{"compound": "Lu2CH2", "space_group": "P-3m1", "method": "r²SCAN", "elongation of the equilibrium shape": 1, "flatness of the equilibrium shape": 1.82, "share of the equilibrium shape on its main form of face [%]": 60, "mean surface energy of the equilibrium shape [J/m²]": 0.89, "formation energy of a 5 nm particle [eV per atom]": -0.612, "sphericity of the equilibrium shape": 0.80}
{"compound": "Ba2CaSeO6", "space_group": "Fm-3m", "method": "r²SCAN", "bulk modulus [GPa]": 123}